Calculated properties

r2SCAN+rVV10 predicts that La2MnSnSe5 (space group Cmc21) has a formation energy per atom of -1.58 eV per atom.
r2SCAN+rVV10 predicts that Cs8PaO6 (space group R-3) has a formation energy per atom of -1.94 eV per atom.
r2SCAN gives Sr2MgSnS5 (space group Cmc21) a formation energy per atom of -1.58 eV per atom.
r2SCAN+rVV10 gives Ba2Ag3AuBi4 (space group P-4m2) a formation energy per atom of -0.48 eV per atom.